{"formula": "bare C54-TiSi2(001)", "case": "surface Ti atom (bonded to 4 Si, and to O of the adsorbate; 0.2 Å above the adsorbate-free surface's top heavy atom) beside reacted O3 (split into 3 × O (on Si and Ti)), coverage 0.64 per nm²", "xc": "RPBE ΔSCF on r²SCAN+rVV10 geometries", "remark": "its lab check passed, but had no case like this; the thin slab distorts; the surface is metastable, as it has a lower form; other products may be lower", "E_B(Ti 2p3/2) − E_B(substrate Ti 2p3/2) [eV]": 1.06}
{"formula": "TiN(100) (clean surface)", "case": "surface Ti atom (bonded to 5 N, and to C of the adsorbate; 0.1 Å below the adsorbate-free surface's top heavy atom; one of 2 alike) beside intact adsorbed benzaldehyde, 0.86 nm⁻² coverage", "xc": "RPBE ΔSCF on r²SCAN+rVV10 geometries", "remark": "its lab check passed, but had no case like this", "E_B(Ti 2p3/2) − E_B(substrate Ti 2p3/2) [eV]": 0.12}